## Ba$_{5}$V$_{5}$O$_{14}$ in P$\bar{3}$m1
DFT (r2SCAN) results
density ρ: 5.57 g/cm^3
formation energy with respect to competing phases: -2 meV/atom
atomization energy per atom: 6.03 eV atom⁻¹

## Ba$_{6}$Sm$_{2}$CoAl$_{3}$O$_{15}$ in Cc
DFT (r2SCAN) results
density ρ: 6.17 g/cm^3

## SmBi$_{3}$O$_{6}$ in R3
DFT (r2SCAN) results
density ρ: 8.95 g/cm^3
formation energy with respect to competing phases: 55 meV/atom

## Gd$_{2}$W$_{3}$O$_{12}$ in Pbcn
DFT (r2SCAN) results
density ρ: 4.73 g/cm^3
formation energy with respect to competing phases: 32 meV/atom
atomization energy per atom: 6.69 eV atom⁻¹
experiment: Gd2W3O12 (C2/c): density = 7470 kg/m³

## Ta$_{9}$Nb$_{18}$SiB$_{36}$ in Imm2, no spin
DFT (r2SCAN) results
density ρ: 9.17 g/cm^3
atomization energy per atom: 7.18 eV atom⁻¹
density of states at the Fermi energy: 0.299 per eV per atom

## Ca$_{11}$Al$_{14}$O$_{32}$ in C2
DFT (r2SCAN) results
density ρ: 2.56 g/cm^3
formation energy with respect to competing phases: 14 meV/atom
atomization energy per atom: 6.18 eV atom⁻¹

## Re3Fe in I4/mmm
DFT (r2SCAN) results
density ρ: 18.27 g/cm^3
formation energy with respect to competing phases: 112 meV/atom
atomization energy per atom: 6.71 eV atom⁻¹
density of states at the Fermi energy: 0.55 per eV per atom

## Ca$_{7}$Ag$_{16}$BSe$_{16}$ in Cm
r2SCANh results
density ρ: 5.87 g/cm^3
formation energy with respect to competing phases: 80 meV/atom

## RbSr2BiO5 in Immm
DFT (r2SCAN) results
density ρ: 5.88 g/cm^3
formation energy with respect to competing phases: -25 meV/atom
atomization energy per atom: 4.41 eV atom⁻¹

## Rb$_{2}$Ge$_{2}$S$_{5}$ in C2/c
r2SCAN+rVV10 results
density ρ: 3.09 g/cm^3
formation energy with respect to competing phases: -39 meV/atom
atomization energy per atom: 3.72 eV atom⁻¹
experiment: Rb2Ge2S5 (monoclinic): density = 3.11 g/cm³ (calculated from lattice parameters, X-ray)

## Pd$_{2}$PtBi in Pmma
MS2 results
density ρ: 15.07 g/cm^3
density of states at the Fermi energy: 0.42 per eV per atom

## Ag4In3 in I4/mmm
DFT (r2SCAN) results
density ρ: 9.19 g/cm^3
formation energy with respect to competing phases: 44 meV/atom
atomization energy per atom: 2.68 eV atom⁻¹
density of states at the Fermi energy: 0.29 per eV per atom

## Au$_{3}$AsS$_{4}$ in I$\bar{4}$2m
DFT (r2SCAN) results
density ρ: 7.44 g/cm^3
formation energy with respect to competing phases: 250 meV/atom
atomization energy per atom: 3.01 eV atom⁻¹
density of states at the Fermi energy: 0.03 per eV per atom

## SrAg$_{2}$Au in I4/mmm
DFT (r2SCAN) results
density ρ: 9.43 g/cm^3
formation energy with respect to competing phases: 194 meV/atom
atomization energy per atom: 2.98 eV atom⁻¹
density of states at the Fermi energy: 0.36 per eV per atom

## stannite Ag$_{2}$CdGeSe$_{4}$
r2SCAN+rVV10 results
density ρ: 5.72 g/cm^3
formation energy with respect to competing phases: 21 meV/atom
atomization energy per atom: 3.15 eV atom⁻¹

## ScSb$_{15}$O$_{24}$ in Pm
DFT (r2SCAN) results
density ρ: 5.47 g/cm^3
formation energy with respect to competing phases: 62 meV/atom
atomization energy per atom: 4.26 eV atom⁻¹

## Cd8Si8CSb15 in C2
HSEsol results
density ρ: 5.53 g/cm^3
formation energy with respect to competing phases: 158 meV/atom

## BaZrGe$_{3}$O$_{9}$ in P$\bar{6}$c2
DFT (r2SCAN) results
density ρ: 4.47 g/cm^3
formation energy with respect to competing phases: 12 meV/atom
atomization energy per atom: 5.69 eV atom⁻¹

## CuInSeS in I2$_{1}$2$_{1}$2$_{1}$
DFT (r2SCAN) results
density ρ: 5.27 g/cm^3
formation energy with respect to competing phases: 5 meV/atom
atomization energy per atom: 3.54 eV atom⁻¹

## ScTi$_{2}$N$_{2}$ in R$\bar{3}$m
DFT (r2SCAN) results
density ρ: 4.68 g/cm^3
formation energy with respect to competing phases: 48 meV/atom
atomization energy per atom: 6.29 eV atom⁻¹
density of states at the Fermi energy: 0.55 per eV per atom

## monoclinic AlNbO$_{4}$
DFT (r2SCAN) results
density ρ: 4.31 g/cm^3
formation energy with respect to competing phases: 51 meV/atom
atomization energy per atom: 6.60 eV atom⁻¹

## CuGeSiP3 in Cm
DFT-PBEsol results
density ρ: 3.89 g/cm^3
formation energy with respect to competing phases: 7 meV/atom
density of states at the Fermi energy: 0.08 per eV per atom

## Ba3Y2O6 in I4/mmm
DFT (r2SCAN) results
density ρ: 5.54 g/cm^3
formation energy with respect to competing phases: 48 meV/atom
atomization energy per atom: 6.09 eV atom⁻¹

## ScHf$_{5}$N$_{5}$ in C2/m
DFT (r2SCAN) results
density ρ: 12.14 g/cm^3
formation energy with respect to competing phases: 31 meV/atom
atomization energy per atom: 7.30 eV atom⁻¹
density of states at the Fermi energy: 0.34 per eV per atom

## Mg7ReO6(O2)5 in P1
PBE0 results
density ρ: 4.30 g/cm^3
formation energy with respect to competing phases: 376 meV/atom

## Ba2YFe3O8 in P4/mmm
DFT (r2SCAN) results
density ρ: 6.06 g/cm^3
formation energy with respect to competing phases: 10 meV/atom
atomization energy per atom: 5.74 eV atom⁻¹

## Li2Cr2O7 in C2/c
DFT (r2SCAN) results
density ρ: 2.68 g/cm^3
formation energy with respect to competing phases: -7 meV/atom
atomization energy per atom: 4.71 eV atom⁻¹

## high-temperature clinoenstatite (MgSiO$_{3}$) in C2/c
DFT (r2SCAN) results
density ρ: 3.11 g/cm^3
formation energy with respect to competing phases: 7 meV/atom
atomization energy per atom: 6.03 eV atom⁻¹
experiment: MgSiO3 (enstatite, Pbca): density = 3190 kg/m³

## ordered Mg$_{0.25}$Zn$_{0.75}$O in P$\bar{4}$3m
DFT (r2SCAN) results
density ρ: 5.00 g/cm^3
formation energy with respect to competing phases: 37 meV/atom
atomization energy per atom: 4.10 eV atom⁻¹

## Ag$_{8}$In$_{3}$ in C2/m
DFT (r2SCAN) results
density ρ: 9.85 g/cm^3
formation energy with respect to competing phases: 8 meV/atom
atomization energy per atom: 2.78 eV atom⁻¹
density of states at the Fermi energy: 0.27 per eV per atom

## Tl$_{2}$O$_{3}$ in P2$_{1}$/m
DFT (r2SCAN) results
density ρ: 11.03 g/cm^3
atomization energy per atom: 3.23 eV atom⁻¹
density of states at the Fermi energy: 0.087 per eV per atom
experiment: Tl2O3 (Ia-3): cohesive energy = 3.12 eV per atom (heats of formation); Tl2O3 (amorphous): density = 9.65 g/cm³ (294 K)

## Cu$_{16}$Zn$_{7}$NiSn$_{8}$Se$_{24}$S$_{8}$ in P1
DFT (r2SCAN) results
density ρ: 5.43 g/cm^3
formation energy with respect to competing phases: 18 meV/atom
atomization energy per atom: 3.41 eV atom⁻¹
density of states at the Fermi energy: 0.00 per eV per atom